Simulation summary

- AcSbOSe2 [P4/nmm, tetragonal], sheet, 1 monolayer: rVV10 cleavage energy 0.59 J/m²
- chalcopyrite CuBS2, platinum replacing boron, substitution level 1/8: PBEsol net spin moment of the cell 0.919 μB, largest spin moment on one atom 0.228 μB